Relaxed structures from a DFT study of an O vacancy near the interface of orthorhombic HfO2(100) on amorphous SiO2

They can include metastable forms and reference structures, such as a clean host or a free molecule. Learned potentials proposed many of the starting structures, and made any amorphous part.

A periodic cell (Hf50O173Si37, charge +1, net moment 1 μB), relaxed in r2SCAN:
260
Lattice="11.2608 0 0 0.0512 11.2991 0 0 0 25.829" pbc="T T T"
O 6.682 1.126 0.011
O 9.625 8.011 0.005
O 2.858 6.051 0.118
O 11.071 10.28 0.076
O 4.902 7.677 0.207
O 9.23 1.954 0.266
O 0.337 6.813 0.298
O 7.217 8.889 0.299
O 2.384 10.944 0.316
O 4.831 4.187 0.382
Hf 2.372 1.869 0.942
Hf 9.061 4.153 0.947
Hf 1.082 5.01 0.966
Hf 3.515 9.341 1.056
Hf 11.224 8.611 1.195
Hf 6.78 10.773 1.197
Hf 5.857 2.838 1.308
Hf 4.591 5.907 1.275
Hf 10.37 0.663 1.445
Hf 8.179 7.41 1.406
O 4.21 1.623 1.744
O 8.708 10.75 1.748
O 10.856 3.72 1.831
O 6.533 6.215 1.851
O 1.838 8.46 1.864
O 5.315 10.082 2.348
O 0.921 1.115 2.44
O 2.005 3.41 2.424
O 7.644 3.356 2.391
O 3.163 5.591 2.618
O 8.843 5.616 2.566
O 4.132 7.911 2.627
O 9.879 7.928 2.552
O 6.449 1.06 2.665
O 10.958 10.229 2.677
O 0.697 6.144 2.924
O 5.264 4.035 2.992
O 7.477 8.614 3.02
O 3 10.71 2.972
O 9.739 1.67 3.112
Hf 4.582 0.539 3.565
Hf 0.252 2.871 3.603
Hf 7.016 5.128 3.622
Hf 2.404 7.33 3.599
Hf 9.212 9.683 3.711
Hf 5.621 8.584 3.935
Hf 7.89 1.844 3.999
Hf 3.406 4.085 3.991
Hf 10.25 6.308 4.011
Hf 1.244 10.866 3.958
O 3.469 1.985 4.427
O 10.287 4.249 4.507
O 5.775 6.518 4.458
O 1.231 8.775 4.479
O 8.04 11.087 4.504
O 0.49 1.311 5.003
O 7.25 3.588 5.031
O 9.517 8.102 5.045
O 5.031 10.344 4.979
O 2.727 5.831 5.087
O 1.659 3.561 5.198
O 8.415 5.834 5.187
O 3.908 8.076 5.228
O 10.657 10.365 5.243
O 6.131 1.325 5.276
O 9.101 2.044 5.745
O 4.636 4.267 5.703
O 0.163 6.534 5.715
O 6.897 8.814 5.678
O 2.445 11.065 5.694
Hf 2.287 1.817 6.248
Hf 4.544 6.347 6.249
Hf 0.062 8.627 6.246
Hf 6.81 10.88 6.248
Hf 9.057 4.097 6.268
Hf 10.307 0.657 6.586
Hf 5.822 2.894 6.635
Hf 1.349 5.135 6.635
Hf 8.07 7.425 6.572
Hf 3.627 9.663 6.582
O 10.888 3.972 7.146
O 6.383 6.221 7.094
O 1.903 8.541 7.115
O 8.625 10.8 7.142
O 4.104 1.748 7.156
O 0.825 1.151 7.565
O 9.856 7.95 7.617
O 5.383 10.222 7.613
O 7.601 3.444 7.689
O 3.139 5.659 7.665
O 8.737 5.684 7.805
O 4.257 7.963 7.834
O 10.989 10.194 7.793
O 6.495 1.173 7.929
O 1.983 3.393 7.898
O 0.762 6.255 8.333
O 7.491 8.541 8.326
O 9.734 1.746 8.413
O 5.231 3.952 8.411
O 3.062 10.794 8.355
Hf 2.497 7.419 8.848
Hf 9.181 9.724 8.847
Hf 4.722 0.652 8.914
Hf 0.182 2.891 8.916
Hf 6.917 5.212 8.878
Hf 10.162 6.418 9.149
Hf 1.214 10.803 9.115
Hf 7.896 1.932 9.316
Hf 3.406 4.044 9.321
Hf 5.675 8.684 9.266
O 1.212 8.75 9.638
O 5.668 6.582 9.672
O 10.261 4.343 9.786
O 8.216 11.224 9.927
O 3.518 1.964 9.952
O 0.638 1.235 10.079
O 2.726 5.838 10.233
O 9.553 8.159 10.204
O 5.153 10.45 10.203
O 10.659 10.366 10.327
O 7.269 3.714 10.378
O 8.372 5.967 10.37
O 3.866 8.187 10.53
O 6.154 1.463 10.598
O 1.591 3.557 10.583
O 11.256 6.56 10.984
O 6.96 8.919 10.954
O 9.116 2.213 11.128
O 4.616 4.287 11.051
O 2.264 10.819 11.111
Hf 4.454 6.393 11.421
Hf 0.117 8.654 11.395
Hf 2.187 1.56 11.466
Hf 9.016 4.274 11.456
Hf 6.711 10.93 11.627
Hf 9.961 0.431 11.654
Hf 1.246 5.3 11.817
Hf 8.205 7.542 11.815
Hf 5.898 3.042 12.069
O 6.366 6.331 12.146
O 1.79 8.204 12.297
Hf 3.314 9.46 12.302
O 10.846 4.01 12.451
O 0.31 1.499 12.587
O 8.445 11.049 12.55
O 3.015 5.828 12.817
O 9.883 8.154 12.847
O 3.47 1.047 12.946
O 10.973 10.3 12.909
O 8.775 5.786 12.969
O 5.148 10.35 13.028
O 6.083 1.259 13.117
O 1.967 3.302 13.197
O 7.472 3.774 13.175
O 4.61 7.72 13.166
Si 0.348 2.914 13.336
O 7.284 8.24 13.532
O 4.614 3.454 13.618
Si 6.094 7.198 13.56
Si 4.777 0.498 13.737
O 0.805 5.851 13.759
Si 10.319 9.254 13.976
Si 7.806 5.112 14.105
O 2.699 9.862 14.191
Si 3.206 3.549 14.344
Si 2.279 6.149 14.307
O 6.488 5.977 14.606
O 11.161 2.786 14.828
O 0.299 8.717 14.846
O 9.155 9.551 15.061
O 2.909 4.91 15.155
O 2.521 7.452 15.218
Si 1.866 8.945 15.212
O 4.712 0.593 15.386
O 2.922 2.409 15.475
O 8.67 4.868 15.455
O 0.333 0.306 15.945
Si 11.129 1.836 16.112
Si 4.067 1.727 16.357
O 9.543 1.794 16.444
O 9.36 7.266 16.479
Si 9.117 8.883 16.541
Si 9.33 5.665 16.708
O 1.741 9.579 16.74
O 5.173 2.845 16.8
O 10.744 4.968 17.095
Si 0.446 10.477 17.143
O 0.683 2.647 17.256
O 7.662 9.173 17.262
O 10.349 9.587 17.351
O 7.531 2.685 17.822
O 3.513 1.353 17.861
Si 8.937 1.946 17.91
Si 6.074 3.187 18.06
Si 11.142 3.761 18.113
O 8.498 5.329 18.052
O 0.47 0.111 18.494
O 8.66 0.466 18.465
O 5.998 4.73 18.454
Si 6.991 8.808 18.706
O 9.899 2.916 18.781
O 6.965 7.22 18.788
Si 7.242 5.678 18.954
O 5.458 9.128 19.197
O 0.766 4.309 19.317
Si 3.885 1.629 19.399
O 5.585 2.187 19.444
O 1.243 6.91 19.643
O 7.931 9.576 19.791
Si 8.584 11.04 19.893
O 0.852 9.46 19.956
Si 0.301 10.948 20.033
O 3.881 0.207 20.106
O 3.203 2.728 20.354
Si 1.142 5.458 20.35
O 7.487 5.361 20.509
O 3.189 8.499 20.516
Si 1.603 8.201 20.556
Si 4.777 8.712 20.632
O 10.031 10.955 20.554
O 7.574 0.735 20.749
O 2.61 5.178 20.945
Si 6.496 1.852 21.028
O 1.016 0.593 21.085
O 5.044 4.408 21.077
Si 3.535 3.974 21.411
O 5.426 7.411 21.351
Si 6.539 4.682 21.617
O 0.135 5.535 21.617
Si 4.325 0.027 21.672
O 7.137 3.151 21.699
O 5.084 9.9 21.715
O 5.335 1.274 21.955
O 0.963 7.979 22.03
O 3.081 0.178 22.619
Si 1.55 0.695 22.6
Si 0.4 6.644 22.788
O 6.425 5.614 22.924
Si 5.511 6.979 22.927
O 3.414 3.706 23
O 1.414 2.21 23.132
O 4.062 6.747 23.573
O 0.908 10.974 23.646
O 10.313 6.78 23.651
O 1.599 6.252 23.779
O 6.251 8.149 23.776
Si 2.537 2.903 24.128
Si 2.795 6.995 24.607
O 3.329 1.783 24.945
Si 7.889 2.011 25.15
O 2.625 8.522 25.098
Si 10.129 6.466 25.25
Si 5.866 8.694 25.238
Si 1.03 11.118 25.242
O 1.875 3.62 25.474
O 10.63 4.822 25.503
O 5.178 10.127 25.546
O 7.385 3.498 25.587
O 0.536 1.301 25.765
O 8.583 5.92 25.793

A periodic cell (Hf50O173Si37, charge +2), relaxed in r2SCAN:
260
Lattice="11.2608 0 0 0.0512 11.2991 0 0 0 25.829" pbc="T T T"
O 9.619 7.948 0.025
O 2.843 6.072 0.117
O 11.127 10.222 0.103
O 4.878 7.688 0.175
O 7.218 8.787 0.228
O 9.374 2.002 0.261
O 0.343 6.796 0.285
O 2.426 10.959 0.322
O 4.827 4.278 0.403
Hf 2.359 1.881 0.934
Hf 9.099 4.159 1.008
Hf 1.119 5.027 0.971
Hf 3.528 9.353 1.049
Hf 11.234 8.556 1.226
Hf 4.567 5.999 1.298
Hf 6.881 10.571 1.273
Hf 5.736 2.958 1.448
Hf 8.174 7.378 1.401
Hf 10.466 0.599 1.487
O 4.188 1.682 1.785
O 8.81 10.732 1.775
O 10.856 3.794 1.877
O 6.525 6.223 1.882
O 1.854 8.468 1.874
O 1.986 3.419 2.431
O 7.632 3.4 2.397
O 5.276 10.101 2.37
O 0.947 1.12 2.466
O 6.515 1.067 2.474
O 3.134 5.593 2.622
O 8.853 5.629 2.575
O 4.148 7.898 2.621
O 9.839 7.944 2.573
O 11.014 10.209 2.709
O 0.69 6.21 2.922
O 7.431 8.77 2.886
O 3.009 10.732 3.003
O 9.748 1.692 3.072
O 5.251 4.069 3.062
Hf 4.602 0.55 3.556
Hf 0.249 2.88 3.631
Hf 2.406 7.351 3.615
Hf 7.035 5.161 3.67
Hf 9.243 9.7 3.731
Hf 7.901 1.855 3.981
Hf 3.364 4.101 4.024
Hf 10.262 6.326 4.035
Hf 5.61 8.614 3.95
Hf 1.273 10.872 4.001
O 3.46 1.987 4.43
O 10.291 4.265 4.515
O 5.798 6.556 4.469
O 1.241 8.787 4.503
O 8.029 11.112 4.466
O 0.485 1.321 5.017
O 7.254 3.597 5.03
O 9.513 8.109 5.049
O 5.024 10.364 4.99
O 2.717 5.848 5.1
O 6.119 1.344 5.194
O 1.648 3.574 5.208
O 8.419 5.844 5.195
O 3.912 8.092 5.225
O 10.654 10.375 5.253
O 6.927 8.841 5.635
O 9.101 2.047 5.716
O 4.628 4.285 5.706
O 0.163 6.547 5.728
O 2.438 11.074 5.728
Hf 6.808 10.906 6.237
Hf 2.289 1.827 6.269
Hf 9.059 4.103 6.285
Hf 4.54 6.363 6.268
Hf 0.064 8.64 6.272
Hf 10.306 0.67 6.604
Hf 5.818 2.905 6.631
Hf 8.068 7.442 6.588
Hf 3.629 9.675 6.606
Hf 1.345 5.151 6.663
O 4.113 1.749 7.145
O 6.383 6.234 7.092
O 1.905 8.55 7.127
O 8.623 10.801 7.123
O 10.888 3.979 7.151
O 0.828 1.16 7.579
O 9.856 7.957 7.621
O 5.397 10.229 7.608
O 7.599 3.452 7.682
O 3.141 5.671 7.676
O 8.735 5.694 7.805
O 4.259 7.971 7.833
O 10.986 10.208 7.802
O 6.5 1.185 7.888
O 1.985 3.402 7.898
O 0.762 6.264 8.343
O 7.487 8.546 8.315
O 9.73 1.758 8.399
O 5.23 3.953 8.4
O 3.07 10.801 8.366
Hf 4.733 0.663 8.918
Hf 0.187 2.899 8.93
Hf 6.916 5.218 8.886
Hf 2.5 7.431 8.869
Hf 9.175 9.734 8.854
Hf 1.218 10.81 9.131
Hf 10.158 6.424 9.162
Hf 7.895 1.938 9.317
Hf 3.409 4.051 9.333
Hf 5.676 8.69 9.277
O 1.206 8.759 9.64
O 5.665 6.586 9.669
O 10.259 4.35 9.786
O 3.514 1.968 9.943
O 8.19 11.227 9.897
O 0.626 1.242 10.092
O 2.724 5.846 10.24
O 9.549 8.168 10.204
O 5.152 10.457 10.2
O 10.651 10.375 10.333
O 7.27 3.719 10.374
O 8.371 5.972 10.372
O 3.866 8.194 10.526
O 6.148 1.471 10.578
O 1.593 3.564 10.58
O 6.961 8.925 10.947
O 4.618 4.295 11.046
O 11.25 6.567 10.99
O 9.118 2.213 11.116
O 2.257 10.827 11.117
Hf 4.45 6.402 11.428
Hf 0.114 8.661 11.404
Hf 2.19 1.568 11.474
Hf 9.014 4.278 11.461
Hf 6.711 10.936 11.624
Hf 9.982 0.442 11.668
Hf 1.245 5.31 11.828
Hf 8.205 7.548 11.824
Hf 5.899 3.05 12.074
O 6.362 6.341 12.146
O 1.792 8.205 12.291
Hf 3.311 9.468 12.32
O 10.847 4.013 12.45
O 8.45 11.053 12.53
O 0.32 1.506 12.599
O 3.018 5.834 12.823
O 9.883 8.161 12.849
O 3.478 1.052 12.941
O 10.977 10.302 12.917
O 8.774 5.792 12.969
O 5.152 10.357 13.027
O 6.089 1.264 13.105
O 1.97 3.315 13.193
O 7.474 3.782 13.171
O 4.609 7.733 13.165
Si 0.353 2.925 13.344
O 7.281 8.252 13.529
O 4.616 3.461 13.613
Si 6.092 7.208 13.564
Si 4.785 0.507 13.738
O 0.809 5.855 13.765
Si 10.32 9.256 13.986
Si 7.807 5.119 14.11
O 2.693 9.868 14.197
Si 3.209 3.555 14.345
Si 2.283 6.154 14.317
O 6.488 5.985 14.605
O 11.164 2.796 14.833
O 0.301 8.712 14.847
O 9.154 9.552 15.065
O 2.914 4.914 15.159
O 2.528 7.459 15.222
Si 1.864 8.948 15.223
O 4.721 0.608 15.383
O 2.919 2.408 15.464
O 8.671 4.871 15.456
O 0.32 0.305 15.946
Si 11.12 1.838 16.113
Si 4.065 1.737 16.355
O 9.532 1.807 16.433
O 9.363 7.266 16.478
Si 9.115 8.881 16.546
Si 9.332 5.666 16.712
O 1.737 9.585 16.746
O 5.157 2.866 16.8
O 10.744 4.967 17.098
Si 0.439 10.481 17.148
O 0.677 2.641 17.258
O 7.657 9.165 17.261
O 10.345 9.588 17.355
O 7.515 2.692 17.817
O 3.507 1.36 17.855
Si 8.922 1.953 17.898
Si 6.063 3.207 18.057
Si 11.135 3.755 18.114
O 8.496 5.329 18.053
O 8.646 0.47 18.446
O 0.472 0.113 18.5
O 5.994 4.747 18.457
Si 6.982 8.812 18.705
O 9.886 2.915 18.776
O 6.998 7.229 18.834
Si 7.249 5.68 18.966
O 5.431 9.108 19.159
O 0.762 4.291 19.321
Si 3.87 1.637 19.394
O 5.569 2.203 19.446
O 1.21 6.9 19.636
O 7.891 9.61 19.793
Si 8.566 11.062 19.882
O 0.792 9.444 19.958
Si 0.281 10.946 20.034
O 3.86 0.212 20.097
Si 1.126 5.449 20.345
O 3.185 2.73 20.354
O 7.488 5.333 20.517
Si 1.568 8.195 20.543
O 3.15 8.512 20.487
Si 4.742 8.702 20.59
O 10.011 10.981 20.55
O 7.578 0.778 20.738
O 2.598 5.188 20.945
Si 6.475 1.867 21.023
O 1.011 0.57 21.098
O 5.031 4.406 21.073
O 5.371 7.389 21.311
Si 3.52 3.978 21.401
Si 6.522 4.682 21.623
O 0.122 5.515 21.617
Si 4.32 0.014 21.653
O 7.105 3.148 21.748
O 5.069 9.883 21.676
O 5.327 1.258 21.945
O 0.946 7.964 22.027
O 3.092 0.161 22.628
Si 1.559 0.667 22.604
Si 0.381 6.629 22.779
O 6.393 5.63 22.92
Si 5.464 6.986 22.889
O 3.397 3.711 22.994
O 1.421 2.174 23.163
O 10.29 6.748 23.648
O 4.025 6.756 23.558
O 6.189 8.182 23.715
O 0.922 10.938 23.653
O 1.571 6.249 23.789
Si 2.546 2.9 24.126
Si 2.768 7.009 24.595
O 3.368 1.816 24.97
O 2.602 8.537 25.097
Si 10.124 6.424 25.241
Si 5.842 8.698 25.189
Si 1.069 11.068 25.242
O 7.228 0.417 25.374
Si 7.933 1.779 25.504
O 1.865 3.611 25.48
O 10.633 4.8 25.517
O 7.2 3.157 25.633
O 5.178 10.116 25.598
O 0.555 1.252 25.773
O 8.556 5.846 25.789

A periodic cell (Hf50O173Si37), relaxed in r2SCAN:
260
Lattice="11.2608 0 0 0.0512 11.2991 0 0 0 25.829" pbc="T T T"
O 6.663 1.146 0.056
O 2.855 6.034 0.115
O 11.046 10.295 0.066
O 4.902 7.645 0.207
O 9.188 1.97 0.325
O 0.327 6.804 0.302
O 7.211 8.888 0.31
O 2.365 10.93 0.319
O 4.811 4.139 0.382
Hf 2.382 1.862 0.945
Hf 9.033 4.087 0.906
Hf 1.06 4.995 0.961
Hf 3.515 9.335 1.053
Hf 5.933 2.796 1.248
Hf 11.215 8.622 1.179
Hf 6.781 10.803 1.171
Hf 4.595 5.852 1.264
Hf 10.332 0.701 1.418
Hf 8.178 7.396 1.402
O 4.209 1.602 1.737
O 10.855 3.706 1.835
O 6.524 6.212 1.849
O 8.703 10.742 1.761
O 1.828 8.448 1.855
O 5.321 10.09 2.341
O 0.915 1.122 2.435
O 2.013 3.411 2.425
O 7.654 3.357 2.425
O 9.883 7.927 2.542
O 3.164 5.598 2.618
O 8.834 5.619 2.572
O 4.124 7.929 2.633
O 6.452 1.066 2.687
O 10.961 10.223 2.671
O 0.694 6.131 2.929
O 5.263 4.054 2.985
O 7.483 8.588 3.038
O 2.993 10.704 2.969
O 9.745 1.657 3.144
Hf 4.578 0.541 3.542
Hf 0.252 2.87 3.594
Hf 7.01 5.125 3.608
Hf 2.398 7.329 3.584
Hf 9.21 9.688 3.69
Hf 5.621 8.589 3.922
Hf 1.232 10.871 3.94
Hf 7.891 1.85 4.002
Hf 3.42 4.085 3.975
Hf 10.239 6.305 3.995
O 3.472 1.984 4.43
O 10.285 4.246 4.515
O 5.773 6.522 4.464
O 1.232 8.775 4.479
O 8.041 11.083 4.513
O 0.494 1.312 5.006
O 7.248 3.594 5.046
O 9.519 8.103 5.04
O 5.033 10.348 4.975
O 2.73 5.832 5.085
O 1.662 3.563 5.201
O 8.415 5.836 5.196
O 3.908 8.081 5.231
O 10.655 10.368 5.24
O 6.136 1.328 5.292
O 4.636 4.268 5.71
O 0.16 6.533 5.716
O 6.893 8.815 5.688
O 2.441 11.066 5.693
O 9.099 2.048 5.763
Hf 2.29 1.817 6.236
Hf 4.547 6.349 6.236
Hf 0.063 8.626 6.229
Hf 6.811 10.88 6.241
Hf 9.059 4.101 6.263
Hf 10.311 0.658 6.576
Hf 5.827 2.898 6.632
Hf 1.351 5.137 6.622
Hf 8.073 7.428 6.561
Hf 3.628 9.667 6.569
O 6.383 6.226 7.101
O 1.901 8.543 7.116
O 4.104 1.753 7.161
O 10.889 3.976 7.152
O 8.624 10.807 7.15
O 0.824 1.156 7.565
O 9.855 7.956 7.617
O 5.38 10.228 7.612
O 7.603 3.449 7.7
O 3.138 5.662 7.665
O 8.739 5.688 7.809
O 4.258 7.968 7.838
O 10.992 10.195 7.79
O 6.496 1.177 7.941
O 1.984 3.396 7.903
O 0.763 6.258 8.335
O 7.492 8.547 8.333
O 9.736 1.748 8.424
O 5.232 3.959 8.418
O 3.062 10.798 8.356
Hf 2.495 7.423 8.838
Hf 9.183 9.728 8.839
Hf 4.719 0.656 8.907
Hf 0.182 2.895 8.91
Hf 6.918 5.218 8.874
Hf 10.163 6.423 9.142
Hf 1.213 10.808 9.105
Hf 7.896 1.939 9.313
Hf 3.406 4.052 9.312
Hf 5.674 8.69 9.259
O 1.215 8.754 9.64
O 5.668 6.589 9.677
O 10.263 4.348 9.791
O 8.225 11.229 9.94
O 3.523 1.97 9.957
O 0.645 1.238 10.077
O 2.728 5.844 10.233
O 9.555 8.163 10.206
O 5.158 10.455 10.201
O 10.663 10.37 10.324
O 7.268 3.72 10.384
O 8.373 5.973 10.372
O 3.867 8.194 10.538
O 6.158 1.468 10.605
O 1.592 3.562 10.589
O 11.257 6.565 10.985
O 6.958 8.924 10.961
O 9.115 2.22 11.135
O 4.615 4.292 11.056
O 2.268 10.823 11.113
Hf 4.455 6.397 11.419
Hf 0.117 8.658 11.389
Hf 2.187 1.565 11.462
Hf 9.017 4.279 11.453
Hf 9.952 0.434 11.646
Hf 6.712 10.935 11.625
Hf 1.246 5.303 11.812
Hf 8.205 7.546 11.811
Hf 5.899 3.046 12.064
O 6.368 6.333 12.148
O 1.786 8.211 12.303
Hf 3.313 9.462 12.294
O 10.845 4.014 12.455
O 0.306 1.501 12.582
O 8.444 11.054 12.559
O 3.013 5.831 12.816
O 9.882 8.158 12.846
O 10.972 10.306 12.906
O 3.466 1.053 12.951
O 8.775 5.789 12.971
O 5.144 10.353 13.025
O 6.08 1.262 13.122
O 1.964 3.303 13.205
O 7.47 3.775 13.179
O 4.611 7.72 13.172
Si 0.345 2.914 13.335
O 7.286 8.241 13.538
O 4.614 3.458 13.621
Si 6.095 7.2 13.561
Si 4.772 0.5 13.735
O 0.803 5.853 13.759
Si 10.318 9.261 13.971
Si 7.805 5.114 14.104
O 2.701 9.865 14.192
Si 3.207 3.55 14.346
Si 2.277 6.151 14.304
O 6.488 5.979 14.609
O 11.149 2.78 14.825
O 0.297 8.724 14.845
O 9.155 9.558 15.058
O 2.907 4.914 15.155
O 2.517 7.454 15.219
Si 1.865 8.948 15.208
O 4.706 0.586 15.386
O 2.928 2.414 15.483
O 8.668 4.87 15.456
O 0.34 0.307 15.946
Si 11.129 1.836 16.113
Si 4.072 1.722 16.36
O 9.547 1.783 16.459
O 9.355 7.271 16.477
Si 9.114 8.889 16.536
Si 9.326 5.669 16.708
O 1.74 9.578 16.74
O 5.191 2.827 16.799
O 10.739 4.973 17.095
Si 0.445 10.477 17.143
O 0.685 2.654 17.25
O 7.658 9.185 17.254
O 10.347 9.588 17.348
O 7.544 2.684 17.832
O 3.516 1.348 17.863
Si 8.946 1.94 17.926
Si 6.079 3.167 18.071
Si 11.146 3.767 18.113
O 8.495 5.338 18.053
O 0.463 0.112 18.494
O 8.668 0.463 18.488
O 5.995 4.713 18.452
O 6.916 7.216 18.725
Si 6.985 8.806 18.697
O 9.911 2.917 18.788
Si 7.225 5.684 18.94
O 5.465 9.146 19.214
O 0.776 4.321 19.308
Si 3.899 1.625 19.403
O 5.589 2.17 19.437
O 1.264 6.914 19.647
O 7.95 9.544 19.78
O 0.885 9.466 19.948
Si 8.589 11.014 19.906
Si 0.308 10.944 20.036
O 3.89 0.204 20.112
O 3.211 2.726 20.351
Si 1.153 5.461 20.352
O 7.473 5.411 20.5
O 3.204 8.497 20.541
Si 1.616 8.204 20.567
O 10.039 10.922 20.558
Si 4.79 8.723 20.654
O 7.559 0.688 20.76
O 2.617 5.171 20.947
O 1.011 0.6 21.083
Si 6.523 1.836 21.059
O 5.048 4.407 21.079
Si 3.542 3.966 21.416
O 5.445 7.42 21.36
O 7.173 3.169 21.626
Si 6.548 4.688 21.602
O 0.139 5.54 21.611
Si 4.329 0.039 21.683
O 5.094 9.914 21.733
O 5.328 1.295 21.96
O 0.953 7.983 22.029
O 3.074 0.184 22.613
Si 1.542 0.703 22.603
Si 0.399 6.643 22.791
O 6.435 5.606 22.918
Si 5.521 6.971 22.935
O 3.419 3.698 23.002
O 1.409 2.222 23.119
O 4.068 6.733 23.567
O 0.906 10.978 23.645
O 10.313 6.769 23.652
O 1.606 6.25 23.77
O 6.259 8.134 23.788
Si 2.532 2.898 24.129
Si 2.803 6.982 24.611
O 3.309 1.761 24.933
Si 7.907 1.967 24.924
O 2.628 8.509 25.093
Si 1.015 11.127 25.244
Si 10.12 6.45 25.254
Si 5.863 8.675 25.252
O 1.877 3.619 25.47
O 10.626 4.808 25.497
O 5.155 10.101 25.541
O 7.377 3.468 25.623
O 0.536 1.312 25.759
O 8.578 5.91 25.789
O 9.62 8.005 25.826
